First-principles data

Crystal & System & Functional & Remark & Soft-mode share of the ionic permittivity along a \\
\hline
Al-substituted anatase TiO$_2$ with 2 Al on the Ti sublattice and 1 vacancy on the O sublattice per 8 f.u. & lowest arrangement found, (001) film at +2% biaxial strain, space group P-1, the ideal anatase cell's axes a ≤ b & DFT (LDA) & the same calculation in r2SCAN+rVV10 missed its lab check; the anatase cell may be better seen as another phase, as it has trigonal-prismatic sites; r2SCAN+rVV10 missed a lab check of how strain shifts anatase's soft mode & 0.11 \\